* Rb4Be3P3Br (space group P-6m2, hexagonal): r2SCAN+rVV10, an upper bound potential well depth ΔE of the polar state 0.0 meV atom⁻¹, barrier height ΔE for switching the polarization from +P to −P 0.0 meV atom⁻¹
* Mg2Ti4C3O3 (space group Pmma, orthorhombic): r2SCAN total magnetic moment per atom 0.00 μB/atom
* sulvanite-type Cu3VSe4: r2SCAN calculated smallest valence-to-conduction band separation at the same k-point 1.34 eV
* CdSiN2 (space group I-42d, tetragonal): r2SCAN, averaged at 300 K direction-averaged hole mass 1.15 m_0
* KTaMoO6 (space group Cmm2, orthorhombic), gap: G0W0, wavelength: 285, thickness: 500: r2SCAN with independent particles and G0W0's gap, where absorption reaches 1 per μm (remark: 0.87 eV above the gap) photon energy at which the absorption coefficient reaches 1 μm⁻¹ 3.94 eV
* Sc2FePd (space group Fm-3m, cubic): r2SCAN calculated E_g 0.00 eV
* OsIrB2 (space group P-6m2, hexagonal): r2SCAN formation energy -0.23 eV/atom
* Rb2UZrO6 (space group Fm-3m, cubic): LDA (remark: without LO-TO splitting) top zone-centre optical mode 821 cm^-1
* Ca2Rh2Zn (space group C2/c, monoclinic): r2SCAN, from the optical spectrum Drude plasma energy ħω_p 2.82 eV
* GaGeP (space group Pmn21, orthorhombic): r2SCAN DOS effective mass of electrons m_de 0.93 m_0, smallest principal value of the conduction-band effective mass tensor 0.19 m_0, largest principal value of the conduction-band effective mass tensor 0.31 m_0, CB to CB+1 separation ΔE at the CBM k-point 0.00 eV, hole density-of-states effective mass 0.72 m_0, smallest principal effective mass of holes 0.09 m_0
* TiPN3 (space group C2/m, monoclinic): HSE06 calculated E_g 1.33 eV
* NbO2(ClO2) (space group C2): r2SCAN+rVV10 frequency of the lowest-lying optical mode 38 cm^-1, ω_max(Γ) with LO–TO splitting 970 cm^-1, total bandwidth of hyperbolic dispersion 740 cm^-1, lowest polar phonon frequency 38 cm^-1